Relaxed structures from a DFT study of these cases:
- (1,3-cyclohexadiene)(methylcyclopentadienyl)iridium adsorbed on methylated amorphous SiO2 (a model of SiOCH), with 2.8 Si-CH3 and 1.4 OH per nm²
- the reaction O-H* + Ir(MeCp)(chd) → O-Ir(MeCp)(chd·H)* (Ir(MeCp)(chd) = (1,3-cyclohexadiene)(methylcyclopentadienyl)iridium) on methylated amorphous SiO2 (a model of SiOCH), with 2.8 Si-CH3 and 1.4 OH per nm²
- the reaction O-H* + Ir(MeCp)(chd) → O-Ir(chd)* + MeCpH (Ir(MeCp)(chd) = (1,3-cyclohexadiene)(methylcyclopentadienyl)iridium) on methylated amorphous SiO2 (a model of SiOCH), with 2.8 Si-CH3 and 1.4 OH per nm²

They can include metastable forms and reference structures, such as a clean host or a free molecule. Learned potentials proposed many of the starting structures, and made any amorphous part.

A slab (C16H35IrO56Si29), relaxed in r2SCAN+rVV10 with the first 34 atoms held:
137
Lattice="12.0481 0 0 -0.1842 12.0409 0 0 0 32.5" pbc="T T F"
H 6.495 8.504 6
H 1.397 2.37 6.221
H 5.891 4.253 6.189
H 11.44 11.547 6.236
O 0.269 11.59 6.618
O 0.771 2.226 6.933
O 8.161 3.645 7.092
H 10.634 4.226 7.212
Si 6.606 3.958 7.436
Si 6.571 8.685 7.449
Si 0.771 0.764 7.654
O 7.192 10.182 7.744
H 2.94 4.14 7.884
Si 9.444 3.98 8.027
O 5.941 2.668 8.148
O 7.549 7.546 8.092
O 5.076 8.57 8.086
O 2.237 0.405 8.21
O 6.488 5.182 8.481
O 9.145 0.083 8.704
O 11.695 0.874 8.784
O 9.067 5.368 8.81
O 3.884 10.753 8.875
O 9.703 2.679 8.951
Si 7.654 6.183 8.968
Si 7.948 10.878 9
Si 3.326 0.06 9.346
Si 10.2 1.178 9.301
Si 4.285 9.267 9.312
O 8.806 9.659 9.647
O 2.968 8.441 9.835
O 6.863 11.426 10.101
O 5.329 9.28 10.562
O 2.308 11.819 10.685
Si 3.017 4.297 9.33
O 3.014 5.892 9.469
O 4.474 1.163 9.662
Si 5.369 2.514 9.672
O 4.385 3.745 9.991
O 1.802 3.598 10.148
O 7.308 6.46 10.518
Si 2.848 7.023 10.579
O 6.534 2.624 10.818
O 10.329 1.089 10.903
Si 9.199 9.479 11.212
O 1.406 6.791 11.289
O 11.728 3.266 11.541
O 10.679 10.023 11.474
O 4.132 7.034 11.585
Si 1.299 3.316 11.664
O 9.018 7.966 11.721
Si 7.093 11.468 11.715
Si 10.469 2.336 11.926
O 9.042 3.159 11.865
Si 4.968 8.401 11.917
Si 7.585 2.409 12.04
Si 7.673 7.09 11.954
Si 2 0.296 12.13
O 7.944 0.844 12.058
O 8.171 10.347 12.096
O 1.965 1.929 12.211
O 0.31 11.832 12.325
O 6.407 7.964 12.515
O 1.695 4.574 12.641
O 5.861 11.28 12.744
Si 1.164 6.118 12.753
Si 11.435 10.602 12.777
O 3.981 9.253 12.869
O 7.996 5.969 13.047
O 0.279 9.352 13.277
O 2.729 11.619 13.259
O 10.762 1.819 13.413
O 11.708 6.118 13.366
O 7.095 2.745 13.55
O 1.94 7.172 13.736
H 9.22 3.899 13.751
O 10.4 11.225 13.877
Si 3.354 10.287 13.952
Si 1.141 8.479 14.335
Si 5.961 11.246 14.411
Si 10.35 0.693 14.497
O 9.18 4.293 14.632
Si 8.508 5.784 14.584
H 7.021 9.094 14.659
H 8.255 10.347 14.708
O 8.795 0.979 14.842
O 6.243 0.72 14.947
Si 7.406 1.847 14.917
Si 11.307 6.48 14.941
O 2.265 9.502 14.878
O 9.72 6.824 14.952
C 7.248 10.095 15.029
O 4.52 10.73 14.951
O 0.074 7.854 15.378
H 6.235 5.521 15.466
O 11.311 0.923 15.765
H 11.431 4.173 15.798
C 7.13 6.069 15.763
H 6.887 7.133 15.78
H 0.873 5.084 16.113
C 11.83 5.143 16.091
H 10.249 9.747 16.115
H 7.22 10.075 16.121
H 11.356 0.278 16.495
C 7.286 2.758 16.504
H 6.398 3.389 16.539
H 8.165 3.363 16.706
H 1.688 11.422 16.713
H 7.4 5.776 16.778
H 11.493 5.365 17.106
C 10.065 9.806 17.181
H 9.03 11.762 17.224
H 7.185 2.007 17.291
H 2.087 8.79 17.431
H 11.268 8.126 17.745
C 1.371 11.47 17.744
C 9.399 10.917 17.795
H 0.685 1.482 17.923
C 10.569 8.858 18.14
C 0.931 0.539 18.385
C 2.181 9.101 18.47
Ir 11.39 10.786 18.514
H 3.248 9.174 18.7
C 1.511 10.413 18.697
H 8.952 7.642 18.863
H 1.751 8.326 19.106
C 9.383 10.841 19.235
C 9.675 8.365 19.261
C 0.671 0.173 19.738
H 9.08 11.751 19.748
H 7.876 9.444 19.87
C 8.966 9.554 19.92
C 0.981 10.885 19.95
H 10.284 7.825 19.99
H 0.203 0.799 20.483
H 0.983 10.342 20.882
H 9.221 9.617 20.98

A slab (C16H35IrO56Si29), relaxed in r2SCAN+rVV10 with the first 34 atoms held:
137
Lattice="12.0481 0 0 -0.1842 12.0409 0 0 0 32.5" pbc="T T F"
H 6.495 8.504 6
H 1.397 2.37 6.221
H 5.891 4.253 6.189
H 11.44 11.547 6.236
O 0.269 11.59 6.618
O 0.771 2.226 6.933
O 8.161 3.645 7.092
H 10.634 4.226 7.212
Si 6.606 3.958 7.436
Si 6.571 8.685 7.449
Si 0.771 0.764 7.654
O 7.192 10.182 7.744
H 2.94 4.14 7.884
Si 9.444 3.98 8.027
O 5.941 2.668 8.148
O 7.549 7.546 8.092
O 5.076 8.57 8.086
O 2.237 0.405 8.21
O 6.488 5.182 8.481
O 9.145 0.083 8.704
O 11.695 0.874 8.784
O 9.067 5.368 8.81
O 3.884 10.753 8.875
O 9.703 2.679 8.951
Si 7.654 6.183 8.968
Si 7.948 10.878 9
Si 3.326 0.06 9.346
Si 10.2 1.178 9.301
Si 4.285 9.267 9.312
O 8.806 9.659 9.647
O 2.968 8.441 9.835
O 6.863 11.426 10.101
O 5.329 9.28 10.562
O 2.308 11.819 10.685
Si 3.015 4.302 9.333
O 2.993 5.894 9.494
O 4.473 1.166 9.665
Si 5.37 2.517 9.674
O 4.385 3.749 9.99
O 1.802 3.592 10.145
O 7.285 6.474 10.507
Si 2.837 7.032 10.6
O 6.533 2.631 10.827
O 10.334 1.082 10.901
Si 9.204 9.471 11.21
O 1.402 6.808 11.33
O 11.725 3.269 11.539
O 10.69 10.002 11.463
O 4.124 7.046 11.601
Si 1.295 3.32 11.66
O 9.007 7.959 11.717
Si 7.102 11.465 11.714
Si 10.48 2.323 11.928
O 9.056 3.151 11.869
Si 7.652 7.097 11.944
Si 4.959 8.417 11.925
O 7.95 0.844 12.045
Si 7.595 2.407 12.04
Si 2.005 0.299 12.128
O 8.189 10.352 12.096
O 1.954 1.932 12.21
O 0.319 11.825 12.312
O 6.401 7.983 12.52
O 1.687 4.576 12.641
Si 1.163 6.123 12.793
Si 11.46 10.58 12.757
O 5.88 11.273 12.754
O 3.97 9.275 12.869
O 7.946 5.947 13.012
O 0.331 9.34 13.231
O 2.738 11.645 13.27
O 10.795 1.79 13.408
O 11.719 6.095 13.43
O 7.129 2.733 13.56
H 9.249 3.934 13.693
H 4.167 2.199 13.786
O 1.944 7.167 13.783
O 10.445 11.203 13.873
H 3.53 3.833 14.014
Si 3.354 10.305 13.966
Si 1.147 8.493 14.349
Si 5.985 11.231 14.42
Si 10.361 0.661 14.489
C 4.039 3.008 14.509
Si 8.5 5.794 14.538
O 9.225 4.328 14.575
H 7.039 9.074 14.715
H 8.278 10.322 14.724
O 8.813 0.94 14.812
H 5.033 3.35 14.789
Si 7.445 1.827 14.92
O 9.661 6.902 14.855
O 2.263 9.526 14.888
O 6.276 0.706 14.96
Si 11.246 6.548 14.965
O 4.535 10.734 14.954
C 7.27 10.085 15.053
H 1.219 3.374 15.29
O 0.03 7.918 15.365
H 6.325 5.295 15.526
C 3.267 2.552 15.699
C 7.131 5.997 15.74
H 6.721 7.007 15.675
H 0.078 0.911 15.879
O 11.166 0.851 15.873
C 1.873 2.821 15.946
H 11.194 4.32 16.005
H 7.244 10.095 16.146
H 4.287 5.831 16.194
C 11.59 5.3 16.266
C 7.379 2.726 16.516
H 0.608 5.211 16.486
H 8.204 3.421 16.642
H 2.128 6.941 16.637
H 6.432 3.248 16.657
C 3.735 1.723 16.769
H 7.462 5.841 16.768
H 4.733 1.327 16.856
C 3.783 5.699 17.148
C 1.519 2.207 17.193
H 11.099 5.627 17.188
H 7.447 1.964 17.299
C 2.796 6.796 17.489
Ir 3.051 3.738 17.554
H 3.324 7.748 17.628
C 2.668 1.512 17.686
H 0.551 2.253 17.668
H 5.607 4.823 18.118
C 4.556 5.074 18.193
H 0.923 6.464 18.541
H 2.716 0.941 18.6
C 1.995 6.405 18.735
C 2.366 4.995 19.156
C 3.759 4.665 19.312
H 2.195 7.095 19.564
H 1.691 4.533 19.872
H 4.171 4.078 20.124

A slab (C16H35IrO56Si29), relaxed in r2SCAN+rVV10 with the first 34 atoms held:
137
Lattice="12.0481 0 0 -0.1842 12.0409 0 0 0 32.5" pbc="T T F"
H 6.495 8.504 6
H 1.397 2.37 6.221
H 5.891 4.253 6.189
H 11.44 11.547 6.236
O 0.269 11.59 6.618
O 0.771 2.226 6.933
O 8.161 3.645 7.092
H 10.634 4.226 7.212
Si 6.606 3.958 7.436
Si 6.571 8.685 7.449
Si 0.771 0.764 7.654
O 7.192 10.182 7.744
H 2.94 4.14 7.884
Si 9.444 3.98 8.027
O 5.941 2.668 8.148
O 7.549 7.546 8.092
O 5.076 8.57 8.086
O 2.237 0.405 8.21
O 6.488 5.182 8.481
O 9.145 0.083 8.704
O 11.695 0.874 8.784
O 9.067 5.368 8.81
O 3.884 10.753 8.875
O 9.703 2.679 8.951
Si 7.654 6.183 8.968
Si 7.948 10.878 9
Si 3.326 0.06 9.346
Si 10.2 1.178 9.301
Si 4.285 9.267 9.312
O 8.806 9.659 9.647
O 2.968 8.441 9.835
O 6.863 11.426 10.101
O 5.329 9.28 10.562
O 2.308 11.819 10.685
Si 3.013 4.297 9.332
O 3.013 5.892 9.468
O 4.474 1.163 9.664
Si 5.368 2.516 9.671
O 4.38 3.743 9.991
O 1.799 3.6 10.154
O 7.3 6.472 10.512
Si 2.85 7.023 10.58
O 6.541 2.64 10.806
O 10.322 1.081 10.904
Si 9.2 9.483 11.214
O 1.409 6.79 11.289
O 10.676 10.036 11.48
O 11.729 3.24 11.555
O 4.134 7.033 11.585
Si 1.299 3.312 11.671
O 9.015 7.97 11.722
Si 7.09 11.466 11.715
Si 10.473 2.31 11.948
O 9.049 3.142 11.897
Si 7.667 7.097 11.949
Si 4.966 8.403 11.917
O 7.926 0.849 12.047
Si 7.576 2.413 12.038
Si 2.009 0.298 12.131
O 8.178 10.355 12.1
O 1.98 1.932 12.22
O 0.316 11.844 12.323
O 6.406 7.974 12.519
O 1.674 4.571 12.649
Si 1.147 6.117 12.749
Si 11.45 10.606 12.776
O 5.866 11.265 12.751
O 3.97 9.254 12.859
O 7.976 5.957 13.024
O 0.316 9.357 13.235
O 11.679 6.145 13.333
O 2.737 11.622 13.265
O 10.782 1.783 13.432
O 7.055 2.749 13.537
H 9.213 3.903 13.717
O 1.926 7.154 13.745
O 10.453 11.219 13.916
Si 3.352 10.281 13.953
Si 1.136 8.474 14.32
Si 5.964 11.241 14.416
Si 10.309 0.675 14.523
O 9.168 4.288 14.603
Si 8.483 5.771 14.562
H 7.032 9.102 14.746
H 8.27 10.35 14.711
O 8.742 0.958 14.765
O 6.204 0.723 14.941
Si 7.375 1.845 14.898
Si 11.27 6.513 14.908
O 9.678 6.832 14.924
O 2.268 9.483 14.867
O 4.528 10.703 14.951
C 7.267 10.119 15.061
H 3.627 1.236 15.243
H 1.225 2.206 15.284
O 0.029 7.891 15.344
H 6.216 5.45 15.43
C 7.09 6.031 15.729
H 6.809 7.086 15.727
H 11.35 4.223 15.791
O 11.013 0.889 15.95
H 0.843 5.069 15.996
C 11.806 5.179 16.045
H 11.945 0.694 16.149
C 3.214 1.729 16.113
C 1.88 2.242 16.148
H 7.258 10.152 16.154
C 7.313 2.748 16.49
H 6.432 3.384 16.557
H 0.252 10.377 16.602
H 8.205 3.344 16.664
H 7.356 5.761 16.752
H 11.552 5.425 17.078
H 2.84 9.903 17.215
H 7.234 1.996 17.279
C 3.88 1.818 17.385
H 4.803 1.249 17.462
C 1.491 2.718 17.457
C 0.787 10.751 17.461
Ir 2.08 0.689 17.588
H 0.43 2.912 17.583
H 4.524 3.845 17.739
H 2.353 4.663 17.82
C 2.143 10.482 17.796
C 3.843 3.107 18.183
C 2.408 3.646 18.23
C 0.238 11.592 18.48
H 11.272 11.963 18.514
C 2.423 11.149 19.029
H 4.218 2.912 19.19
H 2.054 3.711 19.262
H 3.374 11.151 19.541
C 1.248 11.828 19.48
H 0.531 1.319 20.669
C 1.253 0.509 20.772
H 2.195 0.937 21.115
H 0.704 11.871 21.549

A slab (C16H35IrO56Si29), relaxed in r2SCAN+rVV10 with the first 34 atoms held:
137
Lattice="12.0481 0 0 -0.1842 12.0409 0 0 0 32.5" pbc="T T F"
H 6.495 8.504 6
H 1.397 2.37 6.221
H 5.891 4.253 6.189
H 11.44 11.547 6.236
O 0.269 11.59 6.618
O 0.771 2.226 6.933
O 8.161 3.645 7.092
H 10.634 4.226 7.212
Si 6.606 3.958 7.436
Si 6.571 8.685 7.449
Si 0.771 0.764 7.654
O 7.192 10.182 7.744
H 2.94 4.14 7.884
Si 9.444 3.98 8.027
O 5.941 2.668 8.148
O 7.549 7.546 8.092
O 5.076 8.57 8.086
O 2.237 0.405 8.21
O 6.488 5.182 8.481
O 9.145 0.083 8.704
O 11.695 0.874 8.784
O 9.067 5.368 8.81
O 3.884 10.753 8.875
O 9.703 2.679 8.951
Si 7.654 6.183 8.968
Si 7.948 10.878 9
Si 3.326 0.06 9.346
Si 10.2 1.178 9.301
Si 4.285 9.267 9.312
O 8.806 9.659 9.647
O 2.968 8.441 9.835
O 6.863 11.426 10.101
O 5.329 9.28 10.562
O 2.308 11.819 10.685
Si 3.01 4.297 9.329
O 3.007 5.892 9.458
O 4.473 1.164 9.663
Si 5.363 2.518 9.667
O 4.377 3.746 9.989
O 1.798 3.595 10.149
O 7.31 6.467 10.516
Si 2.85 7.02 10.573
O 6.54 2.646 10.793
O 10.319 1.086 10.905
Si 9.197 9.494 11.22
O 1.405 6.785 11.278
O 11.728 3.247 11.545
O 10.665 10.054 11.521
O 4.14 7.021 11.571
Si 1.299 3.306 11.666
O 9.018 7.978 11.722
Si 7.083 11.474 11.713
Si 10.465 2.326 11.937
O 9.04 3.155 11.884
Si 4.97 8.391 11.911
O 7.914 0.859 12.047
Si 7.568 2.425 12.028
Si 7.678 7.095 11.951
Si 2.01 0.289 12.135
O 8.168 10.361 12.102
O 1.978 1.924 12.214
O 0.317 11.839 12.348
O 6.409 7.962 12.518
O 1.682 4.568 12.641
Si 1.15 6.113 12.738
O 5.853 11.269 12.739
Si 11.43 10.625 12.823
O 3.97 9.232 12.856
O 8.008 5.965 13.031
O 11.686 6.126 13.335
O 0.266 9.366 13.317
O 2.738 11.595 13.257
O 10.764 1.818 13.428
O 7.027 2.78 13.516
H 9.204 3.881 13.74
O 1.923 7.158 13.728
Si 3.356 10.258 13.951
O 10.443 11.271 13.959
Si 1.133 8.46 14.346
Si 5.952 11.262 14.404
Si 10.278 0.736 14.535
O 9.149 4.267 14.625
Si 8.494 5.765 14.574
O 8.703 1.009 14.749
H 7.065 9.147 14.745
H 8.278 10.42 14.718
O 6.159 0.75 14.911
Si 7.326 1.878 14.881
Si 11.298 6.457 14.921
O 2.28 9.461 14.88
O 4.536 10.683 14.941
O 9.71 6.792 14.963
C 7.277 10.171 15.06
H 3.023 1.593 15.216
H 1.317 2.003 15.279
H 6.217 5.472 15.416
O 0.065 7.823 15.383
H 11.438 4.129 15.726
C 7.088 6.054 15.719
H 6.812 7.111 15.688
H 1.217 11.597 15.702
C 2.154 1.639 15.883
O 10.941 1.023 15.963
H 0.898 5.031 15.976
C 11.855 5.092 16.018
H 7.256 10.205 16.152
H 11.782 0.706 16.335
C 1.871 0.237 16.411
C 7.211 2.766 16.481
H 6.307 3.374 16.538
H 8.078 3.387 16.687
H 10.343 10.656 16.747
H 7.335 5.806 16.751
H 3.296 3.209 16.879
C 2.419 2.573 17.065
H 11.58 5.289 17.057
H 1.571 3.243 17.22
H 3.042 10.653 17.157
H 7.135 1.998 17.255
H 11.276 9.266 17.303
C 2.691 11.671 17.253
C 10.62 10.074 17.625
H 9.704 9.625 18.022
C 3.314 0.503 18.296
C 2.613 1.762 18.327
H 10.45 0.882 18.434
Ir 1.235 0.132 18.47
C 11.27 10.923 18.665
C 11.149 0.261 18.971
H 3.995 0.169 19.069
H 2.748 2.351 19.231
C 0.154 10.469 19.648
H 0.582 9.479 19.685
C 11.913 0.635 20.117
C 0.444 11.543 20.538
H 11.918 1.608 20.582
H 1.125 11.514 21.374

A slab (C16H35IrO56Si29), relaxed in r2SCAN+rVV10 with the first 34 atoms held:
137
Lattice="12.0481 0 0 -0.1842 12.0409 0 0 0 32.5" pbc="T T F"
H 6.495 8.504 6
H 1.397 2.37 6.221
H 5.891 4.253 6.189
H 11.44 11.547 6.236
O 0.269 11.59 6.618
O 0.771 2.226 6.933
O 8.161 3.645 7.092
H 10.634 4.226 7.212
Si 6.606 3.958 7.436
Si 6.571 8.685 7.449
Si 0.771 0.764 7.654
O 7.192 10.182 7.744
H 2.94 4.14 7.884
Si 9.444 3.98 8.027
O 5.941 2.668 8.148
O 7.549 7.546 8.092
O 5.076 8.57 8.086
O 2.237 0.405 8.21
O 6.488 5.182 8.481
O 9.145 0.083 8.704
O 11.695 0.874 8.784
O 9.067 5.368 8.81
O 3.884 10.753 8.875
O 9.703 2.679 8.951
Si 7.654 6.183 8.968
Si 7.948 10.878 9
Si 3.326 0.06 9.346
Si 10.2 1.178 9.301
Si 4.285 9.267 9.312
O 8.806 9.659 9.647
O 2.968 8.441 9.835
O 6.863 11.426 10.101
O 5.329 9.28 10.562
O 2.308 11.819 10.685
Si 3.014 4.3 9.333
O 2.996 5.893 9.487
O 4.473 1.166 9.665
Si 5.369 2.517 9.673
O 4.384 3.748 9.99
O 1.802 3.591 10.147
O 7.288 6.474 10.508
Si 2.841 7.03 10.595
O 6.534 2.632 10.821
O 10.331 1.083 10.902
Si 9.205 9.475 11.21
O 1.405 6.803 11.322
O 11.724 3.265 11.54
O 10.69 10.007 11.471
O 4.129 7.041 11.595
Si 1.294 3.316 11.661
O 9.011 7.962 11.715
Si 7.1 11.465 11.714
Si 10.477 2.322 11.932
O 9.052 3.148 11.879
Si 7.658 7.097 11.943
Si 4.962 8.412 11.923
O 7.942 0.845 12.048
Si 7.587 2.408 12.041
Si 2.006 0.293 12.131
O 8.188 10.354 12.096
O 1.954 1.927 12.211
O 0.322 11.817 12.324
O 6.404 7.979 12.519
O 1.687 4.572 12.642
Si 1.163 6.121 12.784
Si 11.453 10.579 12.772
O 5.877 11.269 12.753
O 3.971 9.266 12.869
O 7.966 5.95 13.009
O 0.307 9.333 13.259
O 2.742 11.636 13.269
O 10.797 1.79 13.411
O 11.714 6.103 13.411
O 7.1 2.739 13.554
H 9.234 3.924 13.692
O 1.944 7.163 13.774
H 4.085 2.146 13.905
O 10.436 11.211 13.881
Si 3.355 10.295 13.966
H 3.376 3.738 14.211
Si 1.145 8.481 14.357
Si 5.982 11.23 14.419
Si 10.347 0.67 14.495
Si 8.501 5.788 14.54
O 9.206 4.312 14.577
C 3.944 2.924 14.659
H 7.052 9.08 14.714
H 8.282 10.338 14.726
O 8.798 0.961 14.805
Si 7.424 1.837 14.916
H 4.931 3.306 14.916
O 9.673 6.877 14.882
O 2.264 9.516 14.889
O 6.265 0.706 14.957
Si 11.26 6.522 14.961
O 4.537 10.723 14.954
C 7.275 10.093 15.053
H 6.295 5.321 15.421
O 0.048 7.884 15.384
H 1.135 3.107 15.525
C 7.103 5.995 15.707
H 6.718 7.016 15.658
H 0.049 0.889 15.912
O 11.135 0.861 15.887
C 3.236 2.392 15.858
H 11.225 4.261 15.912
C 1.838 2.58 16.149
H 7.247 10.101 16.146
C 11.629 5.228 16.207
H 0.652 5.128 16.396
C 7.354 2.736 16.513
H 4.492 5.51 16.492
H 6.42 3.284 16.646
H 2.338 6.713 16.624
H 8.195 3.409 16.65
H 7.375 5.791 16.742
H 4.803 1.228 16.939
C 3.781 1.565 16.891
H 11.162 5.508 17.155
H 7.395 1.972 17.295
C 1.558 1.913 17.395
C 3.868 5.433 17.376
C 2.896 6.581 17.555
Ir 3.007 3.523 17.739
H 3.443 7.518 17.718
C 2.756 1.269 17.83
H 0.603 1.887 17.898
H 0.907 6.394 18.413
C 4.479 4.811 18.527
H 5.519 4.509 18.584
H 2.865 0.681 18.728
C 1.947 6.274 18.718
C 2.187 4.856 19.207
C 3.534 4.47 19.547
H 2.106 6.973 19.548
H 1.406 4.449 19.845
H 3.814 3.894 20.421

A slab (C16H35IrO56Si29), relaxed in r2SCAN+rVV10 with the first 34 atoms held:
137
Lattice="12.0481 0 0 -0.1842 12.0409 0 0 0 32.5" pbc="T T F"
H 6.495 8.504 6
H 1.397 2.37 6.221
H 5.891 4.253 6.189
H 11.44 11.547 6.236
O 0.269 11.59 6.618
O 0.771 2.226 6.933
O 8.161 3.645 7.092
H 10.634 4.226 7.212
Si 6.606 3.958 7.436
Si 6.571 8.685 7.449
Si 0.771 0.764 7.654
O 7.192 10.182 7.744
H 2.94 4.14 7.884
Si 9.444 3.98 8.027
O 5.941 2.668 8.148
O 7.549 7.546 8.092
O 5.076 8.57 8.086
O 2.237 0.405 8.21
O 6.488 5.182 8.481
O 9.145 0.083 8.704
O 11.695 0.874 8.784
O 9.067 5.368 8.81
O 3.884 10.753 8.875
O 9.703 2.679 8.951
Si 7.654 6.183 8.968
Si 7.948 10.878 9
Si 3.326 0.06 9.346
Si 10.2 1.178 9.301
Si 4.285 9.267 9.312
O 8.806 9.659 9.647
O 2.968 8.441 9.835
O 6.863 11.426 10.101
O 5.329 9.28 10.562
O 2.308 11.819 10.685
Si 3.016 4.298 9.33
O 3.013 5.893 9.468
O 4.473 1.164 9.662
Si 5.367 2.515 9.671
O 4.384 3.746 9.99
O 1.803 3.595 10.147
O 7.306 6.463 10.517
Si 2.85 7.023 10.579
O 6.532 2.626 10.815
O 10.326 1.089 10.902
Si 9.202 9.479 11.212
O 1.407 6.792 11.287
O 11.726 3.266 11.535
O 10.683 10.019 11.479
O 4.135 7.033 11.583
Si 1.298 3.315 11.663
O 9.017 7.967 11.721
Si 7.093 11.468 11.715
Si 10.464 2.341 11.92
O 9.037 3.162 11.858
Si 4.968 8.402 11.918
Si 7.58 2.413 12.037
Si 7.672 7.091 11.953
Si 2 0.293 12.131
O 7.936 0.847 12.059
O 8.177 10.352 12.095
O 1.962 1.927 12.211
O 0.31 11.83 12.329
O 6.407 7.967 12.518
O 1.692 4.573 12.638
Si 1.162 6.118 12.749
O 5.864 11.27 12.746
Si 11.433 10.601 12.783
O 3.977 9.251 12.867
O 7.995 5.967 13.042
O 0.276 9.355 13.295
O 2.726 11.614 13.265
O 10.752 1.827 13.408
O 11.702 6.118 13.352
O 7.088 2.754 13.545
H 9.214 3.891 13.746
O 1.934 7.169 13.737
O 10.398 11.231 13.88
Si 3.354 10.28 13.956
Si 1.138 8.474 14.348
Si 5.962 11.25 14.413
Si 10.337 0.701 14.49
O 9.176 4.286 14.627
Si 8.504 5.776 14.579
H 7.035 9.108 14.737
H 8.263 10.366 14.683
O 8.784 0.988 14.831
O 6.229 0.729 14.935
Si 7.394 1.854 14.913
Si 11.304 6.467 14.93
O 2.27 9.493 14.884
O 9.717 6.813 14.951
C 7.268 10.128 15.049
O 4.525 10.72 14.951
O 0.068 7.838 15.38
H 6.234 5.491 15.459
H 6.857 7.118 15.75
O 11.292 0.941 15.761
H 11.444 4.148 15.751
C 7.119 6.058 15.751
H 0.876 5.067 16.088
C 11.833 5.117 16.062
H 7.277 10.163 16.141
H 10.194 9.807 16.179
H 1.546 11.895 16.28
H 11.441 0.233 16.411
C 7.273 2.757 16.503
H 6.373 3.37 16.551
H 8.143 3.377 16.703
H 7.388 5.787 16.773
H 11.489 5.315 17.081
H 7.195 1.998 17.286
C 10.164 9.888 17.259
C 1.461 11.733 17.343
H 9.397 11.897 17.411
H 2.474 9.769 17.636
H 11.247 8.025 17.692
H 0.54 1.51 18.034
C 9.678 11.028 18.002
C 10.73 8.882 18.102
C 1.959 10.615 18.065
C 1.01 0.57 18.277
Ir 11.763 10.706 18.395
H 7.793 10.511 18.901
C 8.8 10.811 19.221
C 10.701 9.23 19.5
C 1.646 10.79 19.451
C 1.144 0.008 19.587
H 8.685 11.76 19.75
H 11.313 8.606 20.149
C 9.429 9.753 20.133
H 2.124 8.853 20.227
H 8.736 8.923 20.317
H 0.82 0.455 20.513
C 2.05 9.887 20.566
H 3.026 10.179 20.961
H 9.67 10.178 21.111
H 1.331 9.928 21.385

A slab (C10H27IrO56Si29), relaxed in r2SCAN+rVV10 with the first 34 atoms held:
123
Lattice="12.0481 0 0 -0.1842 12.0409 0 0 0 32.5" pbc="T T F"
H 6.495 8.504 6
H 1.397 2.37 6.221
H 5.891 4.253 6.189
H 11.44 11.547 6.236
O 0.269 11.59 6.618
O 0.771 2.226 6.933
O 8.161 3.645 7.092
H 10.634 4.226 7.212
Si 6.606 3.958 7.436
Si 6.571 8.685 7.449
Si 0.771 0.764 7.654
O 7.192 10.182 7.744
H 2.94 4.14 7.884
Si 9.444 3.98 8.027
O 5.941 2.668 8.148
O 7.549 7.546 8.092
O 5.076 8.57 8.086
O 2.237 0.405 8.21
O 6.488 5.182 8.481
O 9.145 0.083 8.704
O 11.695 0.874 8.784
O 9.067 5.368 8.81
O 3.884 10.753 8.875
O 9.703 2.679 8.951
Si 7.654 6.183 8.968
Si 7.948 10.878 9
Si 3.326 0.06 9.346
Si 10.2 1.178 9.301
Si 4.285 9.267 9.312
O 8.806 9.659 9.647
O 2.968 8.441 9.835
O 6.863 11.426 10.101
O 5.329 9.28 10.562
O 2.308 11.819 10.685
Si 3.016 4.297 9.331
O 3.012 5.892 9.469
O 4.473 1.164 9.662
Si 5.367 2.514 9.67
O 4.385 3.746 9.99
O 1.803 3.597 10.151
O 7.308 6.461 10.518
Si 2.848 7.023 10.579
O 6.536 2.627 10.81
O 10.326 1.088 10.904
Si 9.205 9.48 11.21
O 1.404 6.794 11.286
O 11.726 3.263 11.537
O 10.688 10.019 11.467
O 4.133 7.032 11.584
Si 1.297 3.315 11.666
O 9.022 7.967 11.718
Si 7.095 11.466 11.715
Si 10.469 2.333 11.93
O 9.041 3.155 11.871
Si 4.97 8.399 11.917
Si 7.579 2.412 12.037
Si 7.678 7.091 11.952
Si 2.003 0.294 12.132
O 7.934 0.846 12.061
O 8.177 10.348 12.094
O 1.964 1.928 12.214
O 0.316 11.827 12.334
O 6.41 7.962 12.517
O 1.684 4.577 12.641
Si 1.155 6.123 12.749
O 5.866 11.267 12.746
Si 11.423 10.607 12.779
O 3.981 9.249 12.868
O 8.011 5.969 13.04
O 0.255 9.356 13.303
O 2.737 11.616 13.26
O 10.767 1.825 13.419
O 11.695 6.13 13.356
O 7.072 2.758 13.539
H 9.217 3.882 13.748
O 1.924 7.176 13.736
O 10.366 11.243 13.843
Si 3.356 10.281 13.953
Si 1.127 8.481 14.348
Si 5.965 11.25 14.411
Si 10.331 0.7 14.503
O 9.174 4.278 14.629
Si 8.508 5.77 14.579
H 7.066 9.117 14.705
H 8.276 10.393 14.727
O 8.777 1.011 14.826
O 6.225 0.73 14.936
Si 7.385 1.863 14.907
Si 11.309 6.466 14.941
O 2.27 9.493 14.878
O 9.719 6.8 14.978
O 4.529 10.716 14.951
C 7.273 10.131 15.052
H 6.234 5.463 15.429
O 0.073 7.838 15.399
H 11.458 4.141 15.74
C 7.102 6.051 15.728
H 6.82 7.106 15.698
O 11.225 0.853 15.82
H 0.902 5.05 16.041
C 11.858 5.105 16.05
H 7.239 10.136 16.144
C 7.245 2.77 16.496
H 6.331 3.361 16.543
H 8.1 3.41 16.694
H 7.354 5.803 16.76
Ir 11.786 11.57 16.987
H 11.548 5.29 17.082
H 7.188 2.012 17.281
H 1.829 9.72 17.309
H 11.504 8.888 17.696
H 2.409 0.079 17.943
C 1.126 10.277 17.916
C 11.851 9.815 18.136
C 1.327 11.639 18.323
H 9.927 10.591 18.703
C 10.994 10.801 18.736
C 1.021 0.096 19.663
H 1.03 1.188 19.652
C 11.462 11.614 19.923
H 10.956 0.406 20.072
H 1.536 11.824 20.447
H 11.412 10.998 20.828
